DFT results

According to r²SCAN+rVV10//rev-vdW-DF2, the reaction MoO3* → MoO2* + O* on Mo(111) (remark: this method puts whole depositions too far uphill) has a reaction energy (each species adsorbed separately) of 0.20 eV.